Crystal  Case  Theory  Remark  Mean Born effective charge of Li [e]  Mean Born effective charge of Hf [e]  Mean Born effective charge of O [e]
tetragonal (P42/nmc) phase of HfO₂ doped with Li on 6.25% of cation sites, with 4.69% of the O sites vacant for charge compensation  zero stress, one Hf₃₀Li₂O₆₁ special quasirandom structure (SQS)  r²SCAN+rVV10  the tetragonal cell is distorted, and is tetragonal only on average  1.14  5.16  -2.58